Calculated properties

Ca5Cu2Ir2O12 [P1] was studied in DFT (r2SCAN), where its volume equals 12.8 Å³/atom.